DFT-r2SCAN gives Mo4Ru(11-26) (R-3m, rhombohedral) a surface energy of 3.02 J m⁻².
DFT-r2SCAN gives RaY2F8 (C2/m, monoclinic) a heat of formation of -4.42 eV atom⁻¹.
r2SCAN+rVV10 gives Sc4Sb3Te (P6_3/mmc, hexagonal) a shear elastic modulus of 43 GPa and an elastic modulus (E) of 107 GPa.
r2SCAN+U with independent particles and r2SCAN+U's gap, at long wavelengths predicts that pseudobrookite Fe2TiO5 has a static birefringence Δn (IPA) of 0.010 and a long-wavelength refractive index (IPA) of 2.35. Experiment gives Fe2TiO5 (Cmcm) a refractive index of 2.39 (pseudobrookite, at 589 nm).
Boltzmann equation in r2SCAN, with Zn's mass set to 47.4 gives ZnBe2Te3 (Cc, monoclinic) (temperature: 300, mass of: Zn, mass: 47.4) a coherence fraction κC/(κP + κC) at room temperature from r2SCAN BTE calculations with one element's mass modified of 0.52 %, a relative weight of four-phonon processes in the scattering of heat-conducting phonons at room temperature after changing the mass of one atomic species (r2SCAN Boltzmann transport) of 8.0 %, a Λ50 at room temperature (phonon BTE, r2SCAN, mass of one element changed) of 222.7 nm, a lattice thermal conductivity along the a axis at room temperature from the Boltzmann transport equation in r2SCAN with the atomic mass of one element changed of 22.85 W/mK, a r2SCAN lattice thermal conductivity κ_lat in the b direction at room temperature from the Boltzmann transport equation with one element's mass altered of 20.35 W/mK and a c-axis lattice thermal conductivity at room temperature from the Boltzmann transport equation in r2SCAN with the atomic mass of one element altered of 22.47 W/mK.
DFT-r2SCAN gives ScIr3B(111) (Pm-3m, cubic) a surface energy of 2.15 J m⁻².
an optimally tuned hybrid (PBE-based) gives ZnHfO3 (R-3c) a short-range HFX fraction αSR (tuned) of 26.4 % and a spread of the WF selected for tuning of 1.05 Å².
DFT-r2SCAN predicts that TmScIn (P6_3/mmc, hexagonal) has a K0 of 66 GPa.
DFT-r2SCAN gives AcIr2Ge2 (P4/nmm, tetragonal) an atomic volume of 19.5 A^3/atom.
DFT-r2SCAN predicts that Co8GaGe7 (R3) has a shear elastic modulus of 90 GPa and an elastic modulus (E) of 229 GPa.
DFT-r2SCAN predicts that ordered ZnSe0.25S0.75 (Pmn2_1, orthorhombic) has an atomic volume of 20.3 A^3/atom.
DFT-r2SCAN predicts that Sc5Co4Ag (P4/mmm) has a maximum atomic magnetic moment μ_max of 1.26 Bohr magnetons, a volume magnetization μ0M of 0.00 T, an abs(P(EF)) of 0.00 % and an energy gain of the FM state over the most stable alternative spin configuration of -12 meV per magnetic atom.